Calculated properties

Task: estimate the r²SCAN on r²SCAN+rVV10 geometries result for intact adsorbed 3-hexyne on Mo(110) slab with a p(2×1) array of O adatoms in threefold-coordinated hollows (½ monolayer) (surface coverage 0.89 nm⁻²) (remark: a bond of the surface opens).
Answer: work function with the adsorbate 4.53 eV

Task: estimate the r²SCAN on r²SCAN+rVV10 geometries result for the adsorbed product of the step Pt(MeCp)Me3 → Pt(MeCp)Me2* + Me* on bare Ir(111) (coverage 0.98 per nm²) (remark: the product may have lower forms).
Answer: work function with the adsorbate 4.20 eV

Q: What does r²SCAN on r²SCAN+rVV10 geometries give for intact adsorbed BCl3 on O-terminated TiN(111) (1 ML of O on the sites of the next N layer, with H on one third of the O atoms) (surface coverage 1.08 nm⁻²) (remark: an idealized termination)?
A: The work function with the adsorbate is 5.20 eV.

Q: What does r²SCAN on r²SCAN+rVV10 geometries give for intact adsorbed 1,3-dimethylimidazol-2-ylidene on ruthenium (0001) bearing a complete H adlayer in the fcc positions (surface coverage 0.99 nm⁻²) (remark: at best metastable, as a reacted form is lower)?
A: The work function with the adsorbate is 3.22 eV.